First-principles data

AgLa$_{2}$Si$_{3}$ (Imm2) by r2SCAN -> first-neighbor distance r(Si–Si) 2.36 Å, Ag–Si nearest-neighbor distance 2.49 Å, La–Si nearest-neighbor distance 3.19 Å